Computed values

[PET-OMat-S+D3(BJ) (machine-learned potential)] CdTe (010) surface (Pbca, orthorhombic), slab thickness = 9.2 Å: E_surf = 0.3 J m-2
[SevenNet-0 (machine-learned potential)] monoclinic Ga2Se3, Ca_Ga center (site 2 of 2), 1 of 20 replaced: substitution energy = -1.4 eV
[PBEsol] Hf3Ti7Ga3Sb3 (P-62m, hexagonal), Ge_Sb center, 1 of 6 replaced: density of electronic states g(E) within roughly 0.4 eV on either side of the Fermi level = 0.739 states/eV per atom
[MACE-MPA-0+D3(BJ) (machine-learned potential)] LuSc3H4O4Se4 (Cm): bulk elastic modulus = 74 GPa
[r2SCAN] Ba3MgFe2O9 (P-3m1, trigonal): max. atomic spin moment ms = 2.369 μB
[PBEsol] ordered Ga2.5Al1.5N3As (P3m1, trigonal), Ge_As center (next to 4 Ga), 1 of 6 replaced: density of electronic states g(E) within roughly 0.4 eV on either side of the Fermi level = 0.186 states/eV per atom
[HSE06] Sn3TeSe3 (001) surface (P21/m, monoclinic), slab thickness = 11.6 Å (remark: doubtful: it includes the strain energy of another functional's geometry): E_surf = 0.1 J m-2
[SOGGA11] UNi2Al3 (Cmmm, orthorhombic), Zr_U center, 1 of 6 replaced: near-EF spin polarization = 8.44 %, total spin moment ms of the cell = 1.553 μB